Q: What does GGA-PBEsol give for the As3 In5 N1 Sb1 (11-20) surface (space group R3m) (film 4.2 angstroms in thickness)?
A: The ionization potential is 5.2 eV.

Q: What does r²SCAN give for the Cd1 Cl1 O2 Sb1 (110) surface (space group P21/m) (film 6.6 angstroms in thickness)?
A: The ionization potential is 6.7 eV.

Task: estimate the r2SCAN+rVV10 result for the Ag2 Sr1 Te2 (11-20) surface (space group P-3m1) (film 11.6 angstroms in thickness).
Answer: ionization potential 4.5 eV

Task: estimate the r²SCAN result for the Ag2 Ge1 Hg1 S3 Se1 (010) surface (space group Cm) (film 11.9 angstroms in thickness).
Answer: ionization potential 6.2 eV